DFT results

Within HSE06, In2 Pb1 S4 (Pnma) is found to have a theoretical direct band gap of 2.46 eV. A (010)-oriented surface of Ba1 O3 Zn2 (Cmc2_1) was studied in r²SCAN, where its ionisation energy equals 4.78 eV. Within r²SCAN, Co3 Si1 Ta2 (P6_3/mmc) is found to have a D_calc of 12.55 g/cm^3, an energy above the lowest-energy combination of other phases of 14 meV per atom, a cohesive energy of 6.19 eV/atom and a DOS at EF of 0.91 per eV per atom. Hg1 La3 O1 (Pm-3m) was studied in r²SCAN, where its bulk modulus B0 equals 71 GPa.